When Ga$_{2}$Ge$_{7}$ (space group P2$_{1}$/m, monoclinic) is calculated with r2SCAN, the D$_{calc}$ is 5.37 g/cc, the energy above the lowest-energy combination of other phases is 40 meV per atom, the cohesive energy E$_{c}$ is 3.61 eV/atom and the D(E$_{F}$) is 0.15 per eV per atom.

We ran r2SCAN+U on LaCoInO5 (space group P21/c) and found that its atomic volume is 12.1 Å^3/atom.

We ran r2SCAN on Ti$_{7}$Mn$_{8}$Sn$_{5}$ (space group I4/m, tetragonal) and found that its E$_{f}$ is -0.25 eV/atom.

When Ta$_{36}$Os$_{8}$C$_{35}$ (space group P$\bar{3}$, trigonal) (no spin) is calculated with r2SCAN, the E$_{f}$ is -0.57 eV/atom.

We ran a photovoltaic cell's simulation (drift-diffusion, with G0W0's gap and AMSET on r2SCAN's bands) on Na$_{3}$GaAs$_{2}$ (space group Ibam, orthorhombic) (light: sun, lifetime: 1, gap: G0W0, bands: semilocal) and found that its solar-to-electric conversion efficiency is 15.2 %, its open-circuit voltage under solar illumination is 0.91 V, its short-circuit current per unit incident power under solar illumination is 213 mA/W and its FF under sunlight is 78 %.

We ran r2SCAN on Nb2Fe3Zn (space group P63/mmc) and found that its D$_{calc}$ is 8.42 g/cc, its energy above the lowest-energy combination of other phases is 22 meV per atom, its cohesive energy E$_{c}$ is 4.78 eV/atom and its D(E$_{F}$) is 0.84 per eV per atom.

We ran r2SCAN+rVV10 on Na$_{2}$BiIO$_{6}$ (space group R$\bar{3}$, rhombohedral) and found that its D$_{calc}$ is 6.03 g/cc and its cohesive energy E$_{c}$ is 3.52 eV/atom.

When ordered Hg$_{0.4}$Cd$_{0.6}$Se (space group P3$_{1}$21, trigonal) is calculated with r2SCAN+rVV10, the D$_{calc}$ is 7.41 g/cc, the energy above the lowest-energy combination of other phases is 33 meV per atom and the cohesive energy E$_{c}$ is 2.40 eV/atom.

We ran r2SCAN on YPaOs (space group Pnma, orthorhombic) and found that its atomic volume is 23.6 Å^3/atom.

We ran r2SCANh on Cs$_{3}$Bi$_{2}$Cu$_{3}$S$_{6}$ (space group P2$_{1}$/c, monoclinic) and found that its net magnetization is 0.00 μ_B/atom.

We ran r2SCAN on Zr2SiN4 (space group I41/amd) and found that its net magnetization is 0.00 μ_B/atom.

When Zn$_{3}$GeO$_{5}$ (space group P2$_{1}$, monoclinic) is calculated with r2SCAN, the E$_{f}$ is -1.69 eV/atom.

When BeAl$_{2}$SiN$_{4}$ (space group I$\bar{4}$2m, tetragonal) is calculated with HSE06, the calculated minimum direct energy gap is 4.69 eV.

When Mn$_{3}$IrSi (space group P2$_{1}$3, cubic) is calculated with r2SCAN, the bulk modulus B$_{0}$ is 146 GPa.

We ran r2SCAN on Ti$_{2}$MoFe$_{6}$ (space group P6$_{3}$/mmc, hexagonal) and found that its modulus of rigidity is 92 GPa and its Young's modulus is 232 GPa.

When BaBiCuF7 (space group P21/c) is calculated with r2SCAN (remark: the magnetic order is undecided), the net magnetization is 0.10 μ_B/atom.

We ran r2SCAN on the (121) surface of perovskite YGaO3 (space group Pnma) and found that its surface energy per unit area is 1.44 J/m2.

We ran r2SCAN+rVV10 on CuAgBi (space group P1, triclinic) and found that its atomic volume is 21.4 Å^3/atom.

We ran r2SCAN+U on MgNiMnO$_{4}$ (space group Pmma, orthorhombic) and found that its energy gain ΔE of the spin-spiral (SS) state vs. the lowest collinear state is 0.7 meV per magnetic atom, its spin-spiral twist rate q is 62 ° per nm, its pitch length of the magnetic spiral is 58 Å and its deviation from collinearity of the nearest mutually rotated spins in the spin spiral is 77 °.

When Pd$_{2}$ZrO$_{6}$ (space group Pca2$_{1}$, orthorhombic) (no spin) is calculated with r2SCAN+U, the E$_{f}$ is -1.61 eV/atom.

When Cr$_{3}$VS$_{8}$ (space group P6$_{3}$/mmc, hexagonal) is calculated with r2SCAN, the net magnetization is 0.00 μ_B/atom.

We ran r2SCAN on Li$_{4}$Ba$_{4}$ScB$_{30}$ (space group P4/m, tetragonal) and found that its bulk modulus B$_{0}$ is 150 GPa.

When SrMg$_{2}$Sb$_{2}$ (space group P$\bar{3}$m1, trigonal) is calculated with r2SCAN, the calculated energy gap is 1.36 eV.

We ran r2SCAN on Y$_{2}$PtO$_{5}$ (space group P2$_{1}$/c, monoclinic) and found that its calculated minimum direct energy gap is 2.04 eV.